Calculated properties

r2SCAN predicts that N diffusion along the Σ5 (001) twist grain boundary in bcc Mo (remark: this method missed its lab check) has a Q ∥ [310] (incl. any defect formation) of 1.77 eV, a Q ∥ [1̄30] (incl. any defect formation) of 1.77 eV, an activation energy in the easiest direction minus the bulk value of 0.98 eV and an activation enthalpy of s·δ·D_gb relative to volume diffusion, lowest-energy direction of -1.71 eV.
PBEsol gives boundary diffusion of Zn in hcp Ru along the (101̄2)[12̄10] symmetric tilt boundary (remark: the same calculation in r2SCAN missed its lab check) a Q ∥ [12̄10] (incl. any defect formation) of 3.71 eV and a Q ∥ [101̄1̄] (incl. any defect formation) of 4.09 eV.
RPBE gives C diffusion along the Σ13 (320)[001] symmetric tilt grain boundary in fcc Cu (remark: the same calculation in r2SCAN missed its lab check) a Q ∥ [001] (incl. any defect formation) of 0.65 eV, a Q ∥ [23̄0] (incl. any defect formation) of 1.10 eV, an activation energy in the easiest direction minus the bulk value of -0.41 eV and an activation enthalpy of s·δ·D_gb relative to volume diffusion, lowest-energy direction of -0.92 eV.
r2SCAN predicts that bulk diffusion of Th in fcc Ir (remark: this method missed its lab check) has a Q_d, including any defect formation of 3.00 eV.